DFT results

Task: estimate the hybrid DFT (HSE06) result for the (010) surface of Na5InO4 [Pmmn] (11.4 Å film).
Answer: ionization potential 4.43 eV

Q: What does DFT (LDA) give for ReWS2Se2 [#8]?
A: The V/N is 18.1 Å³ per atom.

Q: What does optB88-vdW give for a (0 1 0)-oriented Pd2Y7Se2 surface [#44] (22.7 Å thick layer)?
A: The electron work function is 3.00 eV.

Task: estimate the hybrid DFT (HSE06) result for a neutral vacancy on the vanadium sublattice (v_V) in VK2FCl4 [#123] (32-atom supercell) (remark: doubtful: the average over energy may be far from the value at the Fermi level itself, and can even change the other way).
Answer: density of states within about 0.4 eV of the Fermi energy 0.047 states/eV per atom and spin polarization P close to the Fermi level 57.15 %